First-principles data

Within DFT-PBEsol, siderite (FeCO3) (under biaxial strain of -1.6% in the (0001) plane) is found to have a strain perpendicular to the (0001) plane of 2.003 %.
Within DFT-r2SCAN, GeCSi6 (R3) (-1% biaxial strain in the (0001) plane) is found to have a strain perpendicular to the (0001) plane of 0.789 %.
Within DFT-r2SCAN, Hf2P (P-62m, No. 189) (under biaxial strain of -1.5% in the (0001) plane) is found to have a strain perpendicular to the (0001) plane of 1.241 %.
KPd2O3 (R-3m, No. 166) (under biaxial strain of -1% in the (0001) plane) was studied in DFT-PBE, where its strain perpendicular to the (0001) plane equals 0.660 %.
Within DFT-PBE, Zr10Al3Sb3 (P-62m, No. 189) (under biaxial strain of +1.2% in the (0001) plane) is found to have a strain perpendicular to the (0001) plane of -0.537 %.
CdInAlO4 (R3m, No. 160) (under biaxial strain of -0.75% in the (0001) plane) was studied in DFT-PBEsol, where its strain perpendicular to the (0001) plane equals 0.653 %.
Nb4BPTe2 (P-3m1) (+1.5% biaxial strain in the (0001) plane) was studied in DFT-PBE, where its strain perpendicular to the (0001) plane equals -1.654 %.
Bi2TeI (R-3m, No. 166) (under biaxial strain of +0.75% in the (0001) plane) was studied in PBE+D3(BJ), where its strain perpendicular to the (0001) plane equals -0.926 %.